DFT results

HSE run on monoclinic ordered Sn₀.₅Ge₀.₅Se (space group P2₁/m) finished: computed monolayer band gap = 1.60 eV
r²SCAN run on zincblende Si₀.₅Ge₀.₅, B_Ge–Oᵢ complex, an ordered alloy finished: pair binding energy for B_Ge (q = -1) + Oᵢ (q = 0) -> (B_Ge-Oᵢ) (q = -1) (energy released on pairing) = 0.78 eV
r²SCAN run on 15R-SZn, (101̄4)-oriented surface, terminated by Zn over S, from the bulk band edges finished: ionisation energy = 6.19 eV; vs experiment: SZn (phase not stated): ionisation energy = 7.5 eV
r2SCAN with HSE06 band edges run on orthorhombic O₄VY (space group Cmcm), Zr_Y, in the growth that favours it most (remark: further charges may be stable) finished: formation energy with the Fermi level at midgap = -0.28 eV
r2SCAN on a learned potential's paths run on cubic SrTiO3 (space group Pm-3m), O migration by the vacancy mechanism, charge: -2, path: the easiest finished: diffusion energy barrier = 0.49 eV
r²SCAN run on orthorhombic Cu₃Se₂Te₂V (space group Cmm2), (110)-oriented surface, terminated by a half layer of Cu over Te finished: outward relaxation of surface Cu atoms relative to the slab center = -0.36 Å
r2SCAN with HSE06 band edges run on β-N₄Si₃, Mgᵢ (remark: further charges may be stable) finished: number of unpaired electrons in the +2 charge state = 0.00, number of unpaired electrons in the +1 charge state = 1, number of unpaired electrons in the 0 charge state = 0.00
DD-RSH-CAM run on chalcopyrite As₂MgSn, Sn_As finished: donor level (+/0) above E_v = 0.35 eV, donor ionization energy (+/0) = 1.11 eV, acceptor ionization energy (0/-) = 1.03 eV, acceptor level (0/-) below E_c = 0.44 eV
r²SCAN run on CuAl₀.₂₃₃Sc₀.₇₆₇O₂ (space group R3̄m), random substitutional alloy finished: E_f = -2.49 eV/atom
r²SCAN run on rhombohedral Al₉LaMg₂ (space group R3̄m), (101̄1)-oriented surface, terminated by Al over 2 Al, Al and 2 Al finished: work function = 4.37 eV
DD-RSH-CAM run on Y2MgSe4 (space group Fd-3m), Zr on Y's site (remark: further charges may be stable) finished: donor level (+/0) above E_v = 2.24 eV, donor ionization energy (+/0) = 0.42 eV
r2SCAN+rVV10 with HSE06 band edges run on tetragonal Al₂BiSb (space group I4̄2d), Mg_Al, in the growth that favours it most finished: formation energy at the VBM for charge state 0 = 0.91 eV, formation energy at the VBM for charge state -1 = 0.94 eV
r2SCAN+rVV10 with HSE06 band edges run on orthorhombic ordered Mg₀.₅Cd₀.₅Te (space group Pmc2₁), Co_Mg finished: number of unpaired electrons in the 0 charge state = 3, number of unpaired electrons in the -1 charge state = 2
HSE run on monoclinic B₄BaBi₂O₁₀ (space group P2₁/c), Va_Ba finished: transition level (2+/2-) above E_v = 0.79 eV, transition level (2+/2-) below E_c = 3.91 eV
r2SCAN with HSE06 band edges run on orthorhombic Na₂PtSe₂ (space group Cmc2₁), Dy_Na, site 4a at 0 0.06 0, in the growth that favours it most (remark: further charges may be stable) finished: formation energy with the Fermi level at midgap = 1.94 eV
HSE run on triclinic Au₂K₂S₄Sn (space group P1̄), N_S, site 2i at 0.28 0.41 0.78 finished: donor level (+/0) above E_v = 0.15 eV, donor ionization energy (+/0) = 2.52 eV, acceptor ionization energy (0/-) = 1.59 eV, acceptor level (0/-) below E_c = 1.08 eV